ordered Mg0.4Hg0.2Zn0.4Se (I-4m2), hole carriers
functional: HSE06 + spin-orbit coupling
Seebeck coefficient at 600 K and a carrier concentration of 1e+18 cm⁻³: 633 μV/K
Seebeck coefficient at 600 K and a carrier concentration of 1e+19 cm⁻³: 436 μV/K
Seebeck coefficient at 600 K and a carrier concentration of 1e+20 cm⁻³: 248 μV/K
Seebeck coefficient at 600 K and a carrier concentration of 1e+21 cm⁻³: 86 μV/K

Cu2WTe4 (I-42m), electrons
functional: HSE06 + spin-orbit coupling
Seebeck coefficient at 600 K and a carrier concentration of 1e+18 cm⁻³: -689 μV/K
Seebeck coefficient at 600 K and a carrier concentration of 1e+19 cm⁻³: -493 μV/K
Seebeck coefficient at 600 K and a carrier concentration of 1e+20 cm⁻³: -309 μV/K
Seebeck coefficient at 600 K and a carrier concentration of 1e+21 cm⁻³: -170 μV/K

Hf3O3N2 (Cmc21), hole carriers
functional: r²SCAN + spin-orbit coupling
Seebeck coefficient at 600 K and a carrier concentration of 1e+18 cm⁻³: 775 μV/K
Seebeck coefficient at 600 K and a carrier concentration of 1e+19 cm⁻³: 577 μV/K
Seebeck coefficient at 600 K and a carrier concentration of 1e+20 cm⁻³: 379 μV/K
Seebeck coefficient at 600 K and a carrier concentration of 1e+21 cm⁻³: 183 μV/K

InAlSb2 (R3m), electrons
functional: r²SCAN + spin-orbit coupling
remark: The undoped crystal's own electrons and holes change the coefficient by 10 μV/K or more up to 10¹⁸ per cm³ at 900 K, and the second set's often at heavier doping and lower temperature too. Those values hang on the gap, and on giving electrons and holes the same relaxation time. r2SCAN usually makes a gap too narrow. HSE06 gives these bands a gap of 0.91 eV
Seebeck coefficient at 600 K and a carrier concentration of 1e+18 cm⁻³: -508 μV/K
Seebeck coefficient at 600 K and a carrier concentration of 1e+19 cm⁻³: -317 μV/K
Seebeck coefficient at 600 K and a carrier concentration of 1e+20 cm⁻³: -156 μV/K
Seebeck coefficient at 600 K and a carrier concentration of 1e+21 cm⁻³: -68 μV/K

BIBO (BiB3O6), n-type carriers
functional: r²SCAN + spin-orbit coupling
Seebeck coefficient at 600 K and a carrier concentration of 1e+18 cm⁻³: -649 μV/K
Seebeck coefficient at 600 K and a carrier concentration of 1e+19 cm⁻³: -451 μV/K
Seebeck coefficient at 600 K and a carrier concentration of 1e+20 cm⁻³: -259 μV/K
Seebeck coefficient at 600 K and a carrier concentration of 1e+21 cm⁻³: -110 μV/K

AgPtF5 (C2/c), electrons
functional: r²SCAN + spin-orbit coupling
remark: The undoped crystal's own electrons and holes change the coefficient by 10 μV/K or more up to 10¹⁹ per cm³ at 600 K and up to 10²⁰ at 900 K, and the second set's often at heavier doping and lower temperature too. Those values hang on the gap, and on giving electrons and holes the same relaxation time. r2SCAN usually makes a gap too narrow. HSE06 gives these bands a gap of 1.82 eV
Seebeck coefficient at 600 K and a carrier concentration of 1e+18 cm⁻³: -410 μV/K
Seebeck coefficient at 600 K and a carrier concentration of 1e+19 cm⁻³: -472 μV/K
Seebeck coefficient at 600 K and a carrier concentration of 1e+20 cm⁻³: -384 μV/K
Seebeck coefficient at 600 K and a carrier concentration of 1e+21 cm⁻³: -184 μV/K

rhombohedral AgBiSe2 (R-3m), electrons
functional: r²SCAN + spin-orbit coupling
remark: The undoped crystal's own electrons and holes change the coefficient by 10 μV/K or more up to 10¹⁸ per cm³ at 300 K, up to 10¹⁹ at 600 K and up to 10²⁰ at 900 K, and the second set's often at heavier doping and lower temperature too. Those values, of which some even have their sign reversed, hang on the gap, and on giving electrons and holes the same relaxation time. r2SCAN usually makes a gap too narrow. HSE06 gives these bands a gap of 0.38 eV
Seebeck coefficient at 600 K and a carrier concentration of 1e+18 cm⁻³: 92 μV/K
Seebeck coefficient at 600 K and a carrier concentration of 1e+19 cm⁻³: -100 μV/K
Seebeck coefficient at 600 K and a carrier concentration of 1e+20 cm⁻³: -152 μV/K
Seebeck coefficient at 600 K and a carrier concentration of 1e+21 cm⁻³: -78 μV/K

monoclinic LaTaO4, hole carriers
functional: HSE06 + spin-orbit coupling
Seebeck coefficient at 600 K and a carrier concentration of 1e+18 cm⁻³: 811 μV/K
Seebeck coefficient at 600 K and a carrier concentration of 1e+19 cm⁻³: 612 μV/K
Seebeck coefficient at 600 K and a carrier concentration of 1e+20 cm⁻³: 415 μV/K
Seebeck coefficient at 600 K and a carrier concentration of 1e+21 cm⁻³: 225 μV/K

Ca4O3F2 (C2/m), electrons
functional: r²SCAN + spin-orbit coupling
Seebeck coefficient at 600 K and a carrier concentration of 1e+18 cm⁻³: -526 μV/K
Seebeck coefficient at 600 K and a carrier concentration of 1e+19 cm⁻³: -331 μV/K
Seebeck coefficient at 600 K and a carrier concentration of 1e+20 cm⁻³: -163 μV/K
Seebeck coefficient at 600 K and a carrier concentration of 1e+21 cm⁻³: -67 μV/K

InSiTe3 (C2/m), electrons
functional: r²SCAN + spin-orbit coupling
remark: The undoped crystal's own electrons and holes change the coefficient by 10 μV/K or more up to 10¹⁸ per cm³ at 600 K and up to 10¹⁹ at 900 K, and the second set's often at heavier doping and lower temperature too. Those values hang on the gap, and on giving electrons and holes the same relaxation time. r2SCAN usually makes a gap too narrow. HSE06 gives these bands a gap of 0.91 eV
Seebeck coefficient at 600 K and a carrier concentration of 1e+18 cm⁻³: -576 μV/K
Seebeck coefficient at 600 K and a carrier concentration of 1e+19 cm⁻³: -406 μV/K
Seebeck coefficient at 600 K and a carrier concentration of 1e+20 cm⁻³: -220 μV/K
Seebeck coefficient at 600 K and a carrier concentration of 1e+21 cm⁻³: -82 μV/K

SrHBr (P4/nmm), n-type carriers
functional: HSE06 + spin-orbit coupling
Seebeck coefficient at 600 K and a carrier concentration of 1e+18 cm⁻³: -505 μV/K
Seebeck coefficient at 600 K and a carrier concentration of 1e+19 cm⁻³: -309 μV/K
Seebeck coefficient at 600 K and a carrier concentration of 1e+20 cm⁻³: -136 μV/K
Seebeck coefficient at 600 K and a carrier concentration of 1e+21 cm⁻³: -65 μV/K

kalsilite (KAlSiO4) (P63), n-type carriers
functional: r²SCAN + spin-orbit coupling
Seebeck coefficient at 600 K and a carrier concentration of 1e+18 cm⁻³: -494 μV/K
Seebeck coefficient at 600 K and a carrier concentration of 1e+19 cm⁻³: -298 μV/K
Seebeck coefficient at 600 K and a carrier concentration of 1e+20 cm⁻³: -125 μV/K

SrMg2O3 (Immm), n-type carriers
functional: HSE06 + spin-orbit coupling
Seebeck coefficient at 600 K and a carrier concentration of 1e+18 cm⁻³: -468 μV/K
Seebeck coefficient at 600 K and a carrier concentration of 1e+19 cm⁻³: -274 μV/K
Seebeck coefficient at 600 K and a carrier concentration of 1e+20 cm⁻³: -108 μV/K

RbAgF3 (I4/mcm), electrons
functional: r²SCAN + spin-orbit coupling
remark: The undoped crystal's own electrons and holes change the coefficient by 10 μV/K or more up to 10²¹ per cm³ at 300 K, up to 10²¹ at 600 K and up to 10²¹ at 900 K, and the second set's often at heavier doping and lower temperature too. Those values hang on the overlap, and on giving electrons and holes the same relaxation time. r2SCAN can close a real gap. HSE06 gives these bands no gap
Seebeck coefficient at 600 K and a carrier concentration of 1e+18 cm⁻³: -8 μV/K
Seebeck coefficient at 600 K and a carrier concentration of 1e+19 cm⁻³: -8 μV/K
Seebeck coefficient at 600 K and a carrier concentration of 1e+20 cm⁻³: -9 μV/K
Seebeck coefficient at 600 K and a carrier concentration of 1e+21 cm⁻³: -7 μV/K

ZrRhP (Pnma), hole carriers
functional: r²SCAN + spin-orbit coupling
remark: The undoped crystal's own electrons and holes change the coefficient by 10 μV/K or more up to 10²¹ per cm³ at 300 K, up to 10²¹ at 600 K and up to 10²¹ at 900 K, and the second set's often at heavier doping and lower temperature too. Those values, of which some even have their sign reversed, hang on the overlap, and on giving electrons and holes the same relaxation time. r2SCAN can close a real gap. HSE06 gives these bands no gap
Seebeck coefficient at 600 K and a carrier concentration of 1e+18 cm⁻³: 0 μV/K
Seebeck coefficient at 600 K and a carrier concentration of 1e+19 cm⁻³: 2 μV/K
Seebeck coefficient at 600 K and a carrier concentration of 1e+20 cm⁻³: 18 μV/K
Seebeck coefficient at 600 K and a carrier concentration of 1e+21 cm⁻³: 72 μV/K

ordered Sn0.125Ge0.875Te (R3m), n-type carriers
functional: r²SCAN + spin-orbit coupling
remark: The undoped crystal's own electrons and holes change the coefficient by 10 μV/K or more up to 10¹⁹ per cm³ at 600 K and up to 10¹⁹ at 900 K, and the second set's often at heavier doping and lower temperature too. Those values, of which some even have their sign reversed, hang on the gap, and on giving electrons and holes the same relaxation time. r2SCAN usually makes a gap too narrow. HSE06 gives these bands a gap of 0.53 eV
Seebeck coefficient at 600 K and a carrier concentration of 1e+18 cm⁻³: -169 μV/K
Seebeck coefficient at 600 K and a carrier concentration of 1e+19 cm⁻³: -340 μV/K
Seebeck coefficient at 600 K and a carrier concentration of 1e+20 cm⁻³: -193 μV/K
Seebeck coefficient at 600 K and a carrier concentration of 1e+21 cm⁻³: -114 μV/K

Y11Nb3O24 (P1), n-type carriers
functional: HSE06 + spin-orbit coupling
remark: The electrons are so heavy that they may hop rather than move in bands, which the calculation assumes
Seebeck coefficient at 600 K and a carrier concentration of 1e+18 cm⁻³: -733 μV/K
Seebeck coefficient at 600 K and a carrier concentration of 1e+19 cm⁻³: -534 μV/K
Seebeck coefficient at 600 K and a carrier concentration of 1e+20 cm⁻³: -335 μV/K
Seebeck coefficient at 600 K and a carrier concentration of 1e+21 cm⁻³: -131 μV/K

HfBe5 (P6/mmm), holes
functional: HSE06 + spin-orbit coupling
Seebeck coefficient at 600 K and a carrier concentration of 1e+18 cm⁻³: 16 μV/K
Seebeck coefficient at 600 K and a carrier concentration of 1e+19 cm⁻³: 16 μV/K
Seebeck coefficient at 600 K and a carrier concentration of 1e+20 cm⁻³: 16 μV/K
Seebeck coefficient at 600 K and a carrier concentration of 1e+21 cm⁻³: 16 μV/K

ordered K1.5Na0.5PO3F (P-3m1), n-type carriers
functional: HSE06 + spin-orbit coupling
Seebeck coefficient at 600 K and a carrier concentration of 1e+18 cm⁻³: -500 μV/K
Seebeck coefficient at 600 K and a carrier concentration of 1e+19 cm⁻³: -304 μV/K
Seebeck coefficient at 600 K and a carrier concentration of 1e+20 cm⁻³: -129 μV/K

alpha-PtO2 (P-3m1), holes
functional: HSE06 + spin-orbit coupling
Seebeck coefficient at 600 K and a carrier concentration of 1e+18 cm⁻³: 810 μV/K
Seebeck coefficient at 600 K and a carrier concentration of 1e+19 cm⁻³: 612 μV/K
Seebeck coefficient at 600 K and a carrier concentration of 1e+20 cm⁻³: 413 μV/K
Seebeck coefficient at 600 K and a carrier concentration of 1e+21 cm⁻³: 215 μV/K

SrGaSbO (P63mc), hole carriers
functional: HSE06 + spin-orbit coupling
Seebeck coefficient at 600 K and a carrier concentration of 1e+18 cm⁻³: 473 μV/K
Seebeck coefficient at 600 K and a carrier concentration of 1e+19 cm⁻³: 279 μV/K
Seebeck coefficient at 600 K and a carrier concentration of 1e+20 cm⁻³: 111 μV/K

ferroelectric CsH2PO4, n-type carriers
functional: HSE06 + spin-orbit coupling
Seebeck coefficient at 600 K and a carrier concentration of 1e+18 cm⁻³: -487 μV/K
Seebeck coefficient at 600 K and a carrier concentration of 1e+19 cm⁻³: -291 μV/K
Seebeck coefficient at 600 K and a carrier concentration of 1e+20 cm⁻³: -119 μV/K

SrGaPO (P63mc), hole carriers
functional: HSE06 + spin-orbit coupling
Seebeck coefficient at 600 K and a carrier concentration of 1e+18 cm⁻³: 616 μV/K
Seebeck coefficient at 600 K and a carrier concentration of 1e+19 cm⁻³: 420 μV/K
Seebeck coefficient at 600 K and a carrier concentration of 1e+20 cm⁻³: 236 μV/K
Seebeck coefficient at 600 K and a carrier concentration of 1e+21 cm⁻³: 79 μV/K

SrYAuTe3 (P21/m), n-type carriers
functional: HSE06 + spin-orbit coupling
Seebeck coefficient at 600 K and a carrier concentration of 1e+18 cm⁻³: -478 μV/K
Seebeck coefficient at 600 K and a carrier concentration of 1e+19 cm⁻³: -284 μV/K
Seebeck coefficient at 600 K and a carrier concentration of 1e+20 cm⁻³: -118 μV/K

Ba4OCl6 (P63mc), n-type carriers
functional: HSE06 + spin-orbit coupling
Seebeck coefficient at 600 K and a carrier concentration of 1e+18 cm⁻³: -498 μV/K
Seebeck coefficient at 600 K and a carrier concentration of 1e+19 cm⁻³: -304 μV/K
Seebeck coefficient at 600 K and a carrier concentration of 1e+20 cm⁻³: -147 μV/K
Seebeck coefficient at 600 K and a carrier concentration of 1e+21 cm⁻³: -91 μV/K

TaBO4 (I41/amd), holes
functional: r²SCAN + spin-orbit coupling
Seebeck coefficient at 600 K and a carrier concentration of 1e+18 cm⁻³: 716 μV/K
Seebeck coefficient at 600 K and a carrier concentration of 1e+19 cm⁻³: 518 μV/K
Seebeck coefficient at 600 K and a carrier concentration of 1e+20 cm⁻³: 321 μV/K
Seebeck coefficient at 600 K and a carrier concentration of 1e+21 cm⁻³: 140 μV/K

Ag5AsSe4 (P1), holes
functional: HSE06 + spin-orbit coupling
Seebeck coefficient at 600 K and a carrier concentration of 1e+18 cm⁻³: 623 μV/K
Seebeck coefficient at 600 K and a carrier concentration of 1e+19 cm⁻³: 425 μV/K
Seebeck coefficient at 600 K and a carrier concentration of 1e+20 cm⁻³: 234 μV/K
Seebeck coefficient at 600 K and a carrier concentration of 1e+21 cm⁻³: 79 μV/K

YbPo (Fm-3m), n-type carriers
functional: HSE06 + spin-orbit coupling
Seebeck coefficient at 600 K and a carrier concentration of 1e+18 cm⁻³: -399 μV/K
Seebeck coefficient at 600 K and a carrier concentration of 1e+19 cm⁻³: -337 μV/K
Seebeck coefficient at 600 K and a carrier concentration of 1e+20 cm⁻³: -156 μV/K
Seebeck coefficient at 600 K and a carrier concentration of 1e+21 cm⁻³: -46 μV/K

K4ZnAs2 (R-3m), holes
functional: r²SCAN + spin-orbit coupling
remark: The undoped crystal's own electrons and holes change the coefficient by 10 μV/K or more up to 10¹⁸ per cm³ at 900 K, and the second set's often at heavier doping and lower temperature too. Those values hang on the gap, and on giving electrons and holes the same relaxation time. r2SCAN usually makes a gap too narrow. HSE06 gives these bands a gap of 1.41 eV
Seebeck coefficient at 600 K and a carrier concentration of 1e+18 cm⁻³: 800 μV/K
Seebeck coefficient at 600 K and a carrier concentration of 1e+19 cm⁻³: 602 μV/K
Seebeck coefficient at 600 K and a carrier concentration of 1e+20 cm⁻³: 403 μV/K
Seebeck coefficient at 600 K and a carrier concentration of 1e+21 cm⁻³: 200 μV/K

Cu2HgGeSe2S2 (C2), hole carriers
functional: r²SCAN + spin-orbit coupling
remark: The undoped crystal's own electrons and holes change the coefficient by 10 μV/K or more up to 10¹⁹ per cm³ at 300 K, up to 10²⁰ at 600 K and up to 10²⁰ at 900 K, and the second set's often at heavier doping and lower temperature too. Those values, of which some even have their sign reversed, hang on the gap, and on giving electrons and holes the same relaxation time. r2SCAN usually makes a gap too narrow. HSE06 gives these bands a gap of 0.74 eV
Seebeck coefficient at 600 K and a carrier concentration of 1e+18 cm⁻³: -57 μV/K
Seebeck coefficient at 600 K and a carrier concentration of 1e+19 cm⁻³: 80 μV/K
Seebeck coefficient at 600 K and a carrier concentration of 1e+20 cm⁻³: 258 μV/K
Seebeck coefficient at 600 K and a carrier concentration of 1e+21 cm⁻³: 122 μV/K

Na2TiGeO5 (P4/nmm), electrons
functional: r²SCAN + spin-orbit coupling
Seebeck coefficient at 600 K and a carrier concentration of 1e+18 cm⁻³: -808 μV/K
Seebeck coefficient at 600 K and a carrier concentration of 1e+19 cm⁻³: -609 μV/K
Seebeck coefficient at 600 K and a carrier concentration of 1e+20 cm⁻³: -411 μV/K
Seebeck coefficient at 600 K and a carrier concentration of 1e+21 cm⁻³: -214 μV/K

Ag2MgGeSe4 (I-4), n-type carriers
functional: HSE06 + spin-orbit coupling
Seebeck coefficient at 600 K and a carrier concentration of 1e+18 cm⁻³: -349 μV/K
Seebeck coefficient at 600 K and a carrier concentration of 1e+19 cm⁻³: -167 μV/K
Seebeck coefficient at 600 K and a carrier concentration of 1e+20 cm⁻³: -61 μV/K